Computed values

When the etch step (*Ge)GeF3 → *GeF + GeF2(g) (GeF2 leaving; once the site has reacted with 2 HF) on Ge(110), with one H on each top Ge atom (1.36 nm² cell) is calculated with RPBE//r2SCAN+rVV10 (remark: r2SCAN+rVV10 missed its lab check on desorption; may include the relief of strain in an etched pit), the energy of reaction to form the isolated products is -1.03 eV. When the reaction Si-O + HCl → Si-Cl + H-O of one molecule with one Si-O bond in amorphous-phase Al2SiO5 (typical-bond average, N = 3) is calculated with rev-vdW-DF2 on r2SCAN+rVV10 geometries (remark: the same calculation in r2SCAN+rVV10 missed its lab check on reaction energies; a learned potential made the glass; the search is unsure in glasses with a metal; many such bonds gave no path; at some sites it includes a lasting rearrangement of the glass), the E(product) − E(empty glass) − E(free molecule) is 1.60 eV. We ran rev-vdW-DF2 on the reaction Ni(tmeda)Cl2* + SiH3* → Ni(tmeda)Cl* + SiH3Cl* on Ni/Si-terminated NiSi(010) (axes b < a < c) (tmeda: tetramethylethylenediamine) (remark: this method puts whole depositions too far uphill; a pose with a barely broken bond is lower) and found that its reaction energy with each species adsorbed separately is -0.20 eV. When the reaction Ru(acac)2(CO)2* → Ru(acac)2(CO)* + CO* on Ru(10-15) (acac: acetylacetonate) is calculated with RPBE//rev-vdW-DF2 (remark: this method puts whole depositions too far uphill), the reaction energy with each species adsorbed separately is -1.67 eV. When the loss of CO from adsorbed Rh(acac)(CO), giving Rh(acac)* and CO*, on Rh(100) (acac: acetylacetonate) is calculated with RPBE//rev-vdW-DF2 (remark: this method puts whole depositions too far uphill), the reaction energy with each species adsorbed separately is 0.18 eV. When the reaction Si-O + H2S → Si-SH + H-O of one molecule with one Si-O bond in hydrogen-free silicon oxycarbide glass with 9 atomic percent carbon (simulated as Si42C10O64) (a single typical 1.67 Å bond between the attacked Si (bound to 3 O, 1 C) and the leaving O (bound to 2 Si, bond angle 131°)) is calculated with r2SCAN+rVV10 (remark: this method missed its lab check on reaction energies; the glass is a bond-switching model), the E(product) − E(empty glass) − E(free molecule) is 1.26 eV. We ran r2SCAN+rVV10 on the ligand transfer O* + SF4 → O-SF3* + F*, which hands F to a top Sc atom (originally bonded to 5 O) on bare bixbyite Sc2O3(111) (1.67 nm² cell) (remark: not checked against measurements; the ligand ends on another atom) and found that its ΔE from the separated reactants to the product is -1.91 eV and its lowest reaction energy found among the sites, separated reactants to product is -2.72 eV. We ran RPBE//rev-vdW-DF2 on cyclo[CH2CH2CH2CH2CH2]* → cyclo[CH2CH2CH2CH2CH]* + H* on the Al/Cu-terminated η2-CuAl(001) surface (axes b < c < a) (remark: not checked against measurements) and found that its reaction energy with each species adsorbed separately is 0.17 eV. When the reaction IrO(acac)* → IrO* + acac* on Ir(100) (acac: acetylacetonate) is calculated with r2SCAN+rVV10//rev-vdW-DF2 (remark: this method puts whole depositions too far uphill), the reaction energy with each species adsorbed separately is -1.05 eV. We ran optB88-vdW//rev-vdW-DF2 on the reaction Al(dmap)(CH3)2* → Al(CH3)2* + dmap* on Cu(111) (dmap: 1-dimethylamino-2-propoxide) (remark: this method puts whole depositions too far uphill) and found that its reaction energy with each species adsorbed separately is 0.93 eV. When the elementary step *Al(CH3CH(CH2)CH3)(CH2CHCH2) → *Al(CH3CH(CH2)CH3) + *CH2CHCH2 on NiAl(100) (Al termination) is calculated with rev-vdW-DF2 (remark: this method puts whole depositions too far uphill), the reaction energy with each species adsorbed separately is -0.78 eV. When the reaction HCOOH* → HCO* + OH* on Mo(110) precovered with 2.3 acac per nm² (1.75 nm² cell, acac: acetylacetonate) is calculated with optB88-vdW//rev-vdW-DF2 (remark: not checked against measurements; the layer rearranges into a higher form than its reference, and a lower one may exist; the layer rearranges into a lower form than its reference; the layer has a lower arrangement that the search missed), the reaction energy with each species adsorbed separately is -1.46 eV. We ran optB88-vdW//rev-vdW-DF2 on the elementary step AlCl2F* + * → AlCl2* + F* on Ni2Al3(10-11) with Al termination (remark: this method puts whole depositions too far uphill) and found that its reaction energy with each species adsorbed separately is 0.33 eV. When the reaction Hf(MeCp)* → Hf* + (MeCp)* on Hf/N-terminated HfN(100) is calculated with r2SCAN+rVV10//rev-vdW-DF2 (remark: this method puts whole depositions too far uphill), the reaction energy with each species adsorbed separately is 1.17 eV. When the reaction MoHCp2* → MoCp2* + H* on Si-terminated Mo5Si3(110) is calculated with optB88-vdW//rev-vdW-DF2 (remark: this method puts whole depositions too far uphill), the reaction energy with each species adsorbed separately is -0.58 eV. We ran r2SCAN+rVV10 on the reaction Zr-O + H2S → Zr-SH + H-O of one molecule with one Zr-O bond in amorphous-phase ZrO2 (one bond chosen as representative, 2.18 Å long, coordination 7 O at the attacked Zr and 3 Zr at the leaving O, angles to the bond at that O 102° and 103°) (remark: this method missed its lab check on reaction energies; a learned potential made the glass; other bonds change too; the search is unsure in glasses with a metal; the attacked bond doesn't fully break) and found that its E(product) − E(empty glass) − E(free molecule) is 1.68 eV. We ran HSE06-D3(BJ)//r2SCAN+rVV10 on the etch step I(g) → I (on its neighbour Si), with the surface's Si-Si (the named bond) parted, and Si-H formed (the first reaction of I• near the Si-Si dimer bond of (*Si)2(*SiH)SiI) on dimer-reconstructed Si(100)-(2×1) surface with each dimer atom capped by one H (1.18 nm^2 surface supercell) (remark: not checked against measurements; without the halogen atom's spin-orbit coupling) and found that its ΔE from the separated reactants to the product is -0.95 eV. We ran rev-vdW-DF2//r2SCAN+rVV10 on the reaction Zn(CH3)2(g) → ZnCH3* + CH3* (dissociative adsorption; ZnCH3 goes to the P atom and CH3 to the Ga atom) at two bonded surface atoms (bare Ga and bare P) on clean (110) surface of GaP (slab area 1.25 nm² per cell) (remark: not checked against measurements) and found that its ΔE_rxn relative to the separated reactants, best site found is -1.33 eV. We ran PBE0-D3(BJ) on r2SCAN+rVV10 geometries on the reaction Si-N + H2S → Si-SH + H-N of one molecule with one Si-N bond in amorphous-phase Si2N2O (bond length 1.87 Å, site chosen for a low transition state and low product, attacked atom Si (1 O, 3 N), leaving atom N (3 Si, at 89° and 153° to the bond)) (remark: the same calculation in r2SCAN+rVV10 missed its lab check on reaction energies; a learned potential made the glass) and found that its E(product) − E(empty glass) − E(free molecule) is -1.11 eV. When the reaction Si-N + HBr → Si-Br + H-N of one molecule with one Si-N bond in amorphous-phase Hf2Si2O5N2 (lowest value found among bonds of this type) is calculated with r2SCAN+rVV10 (remark: this method missed its lab check on reaction energies; a learned potential made the glass; the search is unsure in glasses with a metal), the E(product) − E(empty glass) − E(free molecule) is -0.54 eV. We ran rev-vdW-DF2 on dissociation of adsorbed SiH3Cl into adsorbed SiH2Cl and adsorbed H on Ni-terminated δ-Ni2Si(100), axes ordered b < a < c, at a PF3 precoverage of 2.9 nm⁻² (cell cross-section 1.05 nm^2) (remark: not checked against measurements; an adsorbed state may be short-lived; it may split as it lands; the layer rearranges into a higher form than its reference, and a lower one may exist) and found that its reaction energy with each species adsorbed separately is -0.38 eV. When CHNH2* dissociation to CNH2* + H* on the CoSi2(110) surface exposing both Co and Si is calculated with r2SCAN+rVV10//rev-vdW-DF2 (remark: not checked against measurements), the reaction energy with each species adsorbed separately is 0.45 eV. We ran RPBE//rev-vdW-DF2 on the reaction AlH(CH3O)* → AlH* + CH3O* on Al-terminated D0₂₃-ZrAl3(110) (remark: this method puts whole depositions too far uphill) and found that its reaction energy with each species adsorbed separately is 0.14 eV. We ran RPBE//r2SCAN+rVV10 on the reaction O-Zr(NMe2)3* + O → O-Zr(NMe2)2(NMeCH2)* + OH (hydrogen abstraction by a radical; following O-H* + Zr(NMe2)4 → O-Zr(NMe2)3* + HNMe2; the grafted Zr is bonded to one O and one OH of the surface) on low-cristobalite SiO2(101) with 4.9 single silanol groups per square nanometre (periodic surface cell, 1.63 nm²) (remark: not checked against measurements; other bonds change too; the starting surface has a lower form) and found that its overall reaction energy, from separated reactants to separated products is -1.07 eV. We ran RPBE//r2SCAN+rVV10 on the reaction ZnEt2 → ZnEt* + Et* (dissociative adsorption) on bare Ni(111) surface (periodic surface cell, 0.83 nm²) (remark: not checked against measurements) and found that its ΔE_rxn from the separated reactants to the product is -0.51 eV and its energy of the product at the best site found, relative to the separated reactants is -0.63 eV. We ran rev-vdW-DF2 on the step with initial state cyclo[CCCHCHCHCH]* and final state CCHCHCHCHC* on Pt (111) (remark: not checked against measurements) and found that its reaction energy with each species adsorbed separately is -0.12 eV. We ran r2SCAN+rVV10//rev-vdW-DF2 on the reaction SiBrCl3* → SiCl3* + Br* on Si-terminated ZrSi2(021) (axes c < a < b) (remark: not checked against measurements) and found that its reaction energy with each species adsorbed separately is -1.93 eV. We ran RPBE//r2SCAN+rVV10 on the etch step *Sn + *OH + HBr(g) → *Sn-Br + H2O(g) (HBr turning OH into H2O; once the site has reacted with 1 HBr) on clean (110) face of SnO2 in the tetragonal rutile structure (supercell cross-section 1.29 nm²) (remark: not checked against measurements; sensitive to the slab's thickness) and found that its energy of the separated products relative to the separated reactants is 0.85 eV, its reaction energy from separated reactants to separated products at the most favorable site found is 0.18 eV and its E(adsorbed products) − E(separated reactants) is -0.50 eV. When the reaction C=C + HBr → C(Br)-CH of one molecule with one C=C bond in C96H54 model of a-C:H at 36 at% H (at one 1.34 Å bond picked as typical, with the attacked C bonded to 1 H and 2 C, and the double bond's other C to 3 C at angles of 113° and 127° to the bond) is calculated with r2SCAN on r2SCAN+rVV10 geometries (remark: the same calculation in r2SCAN+rVV10 missed its lab check on reaction energies; the glass is a bond-switching model), the E(product) − E(empty glass) − E(free molecule) is 0.91 eV. We ran rev-vdW-DF2//r2SCAN+rVV10 on the reaction AlHMe2 → AlMe2* + H* (dissociative adsorption) on bare Ta(110) surface (periodic surface cell, 1.23 nm²) (remark: not checked against measurements) and found that its ΔE_rxn from the separated reactants to the product is -2.85 eV. We ran r2SCAN+rVV10//rev-vdW-DF2 on the surface reaction CF4_ads → CF3_ads + F_ads on single-crystal W(110) (remark: not checked against measurements) and found that its reaction energy with each species adsorbed separately is -1.85 eV. When Al–F scission on Al/Ru-terminated RuAl(110) (*Al(N(CH3)2)F → *Al(N(CH3)2) + *F) is calculated with RPBE//rev-vdW-DF2 (remark: this method puts whole depositions too far uphill), the reaction energy with each species adsorbed separately is 0.72 eV.